tetragonal Al6P5As (space group No. 115), under uniaxial strain of +1.6% in the [001] direction by PET-MAD-S 1.6 (machine-learned potential) -> average κL at room temperature 55.52 W/(m K), κph(300 K) perpendicular to the c axis 65.17 W/(m K), c-axis phonon thermal conductivity κph at room temperature 36.21 W/(m K), lattice thermal conductivity (κxx + κyy + κzz)/3 at room temperature with one isotope per element 55.52 W/(m K)
CoPt5 (space group P4/mmm) by MACE-MPA-0 (machine-learned potential) -> second-order elastic constant C44 78.08 GPa, polycrystalline Poisson's ratio ν (Hill average) 0.371, aggregate compressional wave velocity VP 4.297 km s⁻¹, polycrystalline shear wave velocity 1.946 km s⁻¹, elastic-constant Debye temperature TD 264.7 K
tetragonal MgLaSi (space group No. 109) by PBEsol (remark: without LO-TO splitting) -> ω_max(Γ) 381 cm⁻¹
HfV2InC (space group P4/mmm) by r2SCAN -> density of electronic states g(E) within roughly 0.4 eV on either side of the Fermi level 0.789 states/eV per atom, highest Gamma-point phonon wavenumber of the calculated cell 649.1 cm⁻¹
hexagonal RuTa3N4 (space group No. 187) by HSE06 -> calculated Eg 0.00 eV
orthorhombic Al4Ni3Ag (space group No. 65) by LAK -> ΔHf -0.41 eV per atom
KLu2FeO6 (space group R-3) by r2SCAN+rVV10 (remark: doubtful: it includes the strain energy of another functional's geometry) -> ΔHf -2.56 eV per atom
Lu2Al2GaN5 (space group R-3m), -2.4% uniaxial strain along [1-100] by PBEsol -> strain energy per atom 5.901 meV per atom, axial stress under uniaxial loading (tensile positive) -7.726 GPa
tetragonal Zn2SiO4 (zinc orthosilicate) (space group No. 122) by r2SCAN (remark: without LO-TO splitting) -> ω_max(Γ) 926 cm⁻¹
rhombohedral Ga6NP4As (space group No. 146) by GAM -> cell volume per atom 19.8 Å^3/atom
tetragonal Sr2H2BrI (space group No. 99) by PET-MAD-S 1.6+D3(BJ) (machine-learned potential) (remark: without LO-TO splitting) -> ω_max(Γ) 918 cm⁻¹
Ca2Ti2SnSiO10 (space group C2), +1.5% biaxial strain in the (010) plane by HSE06 -> calculated Eg 4.34 eV
Ti4AuC2S (space group P-6m2) by r2SCAN -> ΔHf -1.11 eV per atom
triclinic PSe2S3F (space group No. 1) by HISS -> calculated minimum direct energy gap 2.450 eV
cubic LiK2Sb (space group No. 216) by HSE06 -> electron effective mass 0.15 m_e
monoclinic Zr4CO3 (space group No. 10), in the Zr4CN3 lattice by HSE06 -> density of electronic states g(E) within roughly 0.2 eV on either side of the Fermi level 0.249 states/eV per atom